First-principles data

At the SCAN+rVV10 level, a neutral Ni vacancy in VNiP (space group P-62m) (27-atom cell) shows a DOS within ~0.4 eV of E_F of 0.853 states/eV per atom.
At the OFR2 level, a neutral Ge vacancy (9-fold site) in TiTaGe (space group P31m) (27-site supercell) shows a DOS within ~0.4 eV of E_F of 0.615 states/eV per atom.